Calculated properties

crystal & symmetry & functional & remark & formation energy [eV/atom] & observed \\
\hline
B7 N1 P6 & I$\bar{4}$m2, no. 119 & LDA & doubtful: it includes the strain energy of another functional's geometry & -0.41 & - \\
cobalt aluminide & P4/mmm, no. 123 & LDA & - & -0.69 & CoAl (cubic, Pm-3m): formation enthalpy = -110.5 kJ/mol (298 K) \\
ordered Mg$_{0.75}$Cd$_{0.25}$O & Imm2, no. 44 & rMS-RPBEl & doubtful: it includes the strain energy of another functional's geometry & -2.06 & - \\
O6 Sr5 Zn1 & C2/m, no. 12 & r2SCAN+D3(BJ)-ATM & - & -2.69 & - \\
Al1 Ir1 Li2 O4 & P2/m, no. 10 & PBEsol & - & -1.91 & - \\
MnAlGe & Pnma & HSE06 & - & 0.33 & - \\
B1 Ca1 Li1 N2 & I$\bar{4}$m2, no. 119 & PET-OMAD-S (machine-learned potential) & - & -1.03 & - \\
SrCa3Hg8 & Cm & HSE06 & doubtful & -0.51 & - \\